First-principles data

We ran DFT-r2SCAN on the orthorhombic As1 Co1 Hf1 (210) surface (Pnma, orthorhombic) (NM calculation) and found that its workfunction is 4.1 eV.
We ran DFT-r2SCAN on the monoclinic B1 N3 Ti6 (10-2) surface (P2₁/m, monoclinic) and found that its workfunction is 4.5 eV.